crystal	space group	system	method	remark	result
the gas-phase protolysis Al(CH3)2Cl + N2H4 → Al(NH2NH)(CH3)Cl + CH4	-	-	CCSD(T)//ωB97X-D3(BJ)	the same calculation in ωB97M-V missed its lab check on activation energies	activation enthalpy at 298 K (from separated reactants, singlet path) 17.4 kJ/mol
fcc Ir(111)/Ir(111) interface with 3.5 × 10¹⁴ F atoms/cm² between the two sides	-	from bottom to top, no twist between close-packed directions, aligned leads	r2SCAN	this method missed its lab check; an idealized interface; it has moments that may be an artifact	work of separation (at the weakest cut) 3.77 J/m²
Si(100)-(2×1), with one H on each dimer atom	-	reaction Si-H* + AlEt3 → Si-AlEt2* + C2H6 (ligand exchange on a hydrogen-ended surface), 1.18 nm² cell	rev-vdW-DF2//r²SCAN+rVV10	not checked against measurements	activation barrier (from the adsorbed state) 0.78 eV; transition-state energy (relative to the separated reactants) 0.12 eV; reverse barrier (from the adsorbed products) 1.25 eV; overall barrier (largest rise from any state to a later one, desorption included) 0.78 eV
freestanding (001)-oriented film of TiO2 in the α-PbO2 structure (Pbcn, 4 cation layers thick)	-	bare slab, Miller indices for a 4.5 × 5.5 × 4.9 Å cell	r²SCAN+rVV10	the same calculation in HSE06 missed its lab check; the k-mesh can miss a band edge	ionisation energy (from the bulk band edge, mean of both faces) 7.47 eV
antiperovskite Y3SnC	-	structure optimized with r2SCAN	PBEsol + Boltzmann transport with a constant mean free path	not checked against measurements	transverse orbital magnetoresistance Δρ/ρ (averaged over three axes, with field times mean free path at 100 T nm) 0.42 %; transverse orbital magnetoresistance Δρ/ρ (averaged over three axes, with field times mean free path at 1000 T nm) 12 %; longitudinal orbital magnetoresistance Δρ/ρ (averaged over three axes, with field times mean free path at 100 T nm) 0.082 %; longitudinal orbital magnetoresistance Δρ/ρ (averaged over three axes, with field times mean free path at 1000 T nm) 1.6 %
L12 Al3Sc Σ5 (210)[001] symmetric tilt boundary with Mg replacing Sc	-	solute coverage 0.89 atoms/nm²	r2SCAN	-	shortest Mg-Al distance 2.89 Å; expansion normal to the boundary, relative to the clean one 0.00 Å
β-silicon nitride	-	vacancy–hydrogen complex (V(N)–H(i)), charge -1, spin 1/2, on the N site with 3 Si at a mean 1.74 Å, about C1 symmetry, nucleus: Si with 4 N at 1.71 to 1.74 Å, 5.48 Å from the atom with the most spin	PBEsol on HSE06 geometries	this charge is never the stable one; the isotropic part lacks core polarization	isotropic ²⁹Si hyperfine coupling a -41.3 MHz; axial ²⁹Si hyperfine coupling b (A∥ = a + 2b) -2.09 MHz
CuAl2	I4/mcm	interstitial P, most stable site, P next to 4 Al	r2SCAN	-	vibrational energy ħω of P in the fixed host (lowest of three modes) 36 meV; vibrational energy ħω of P in the fixed host (middle of three modes) 36 meV; vibrational energy ħω of P in the fixed host (highest of three modes) 46 meV
CH3CH2CH2CH3 adsorbed on the Si-terminated (10-11) surface of hexagonal MoSi2	-	-	rev-vdW-DF2	-	C-C bond length within the adsorbate 1.53 Å
adlayer of atomic Si on Si-terminated PtSi(011) (axes b < a < c)	-	1.58 nm² surface supercell	optB88-vdW//rev-vdW-DF2	not checked against measurements; lies above a mixture of thinner and denser layers in rev-vdW-DF2	mean formation energy per adsorbate (2.5 per nm², against SiH4(g) and H2(g)) -0.02 eV; mean formation energy per adsorbate (5.1 per nm², against SiH4(g) and H2(g)) -0.01 eV
bcc molybdenum	-	diffusion of molybdenum-site germanium via molybdenum vacancies, path: the lowest for long-range travel	PBEsol	this method missed its lab check	migration volume (positive if pressure raises the barrier) -0.3 Å³; slope of the migration barrier with tensile biaxial strain in the (110) plane (minimum over orientations) -48 meV/%; slope of the migration barrier with tensile biaxial strain in the (110) plane (maximum over orientations) 53 meV/%; slope of the migration barrier with tensile strain under uniaxial stress along [100] (minimum over orientations) -18 meV/%; slope of the migration barrier with tensile strain under uniaxial stress along [100] (maximum over orientations) 12 meV/%
amorphous Al2O3 surface at a coverage of 7.2 OH per nm²	-	F atom (bonded to Si; F-Si 1.63 Å) of intact adsorbed SiF4, adsorbed at an areal density of 0.90/nm²	r²SCAN ΔSCF on r²SCAN+rVV10 geometries	not checked against measurements; one small patch, and a learned potential made the glass; the surface is metastable, as it has a lower form; a bond of the surface opens	core-level F 1s binding-energy shift (relative to F bonded to Si in gaseous SiF4) -3.33 eV; initial-state part of the F 1s shift (relative to F bonded to Si in gaseous SiF4) -2.22 eV; final-state (screening) part of the F 1s shift (relative to F bonded to Si in gaseous SiF4) -1.11 eV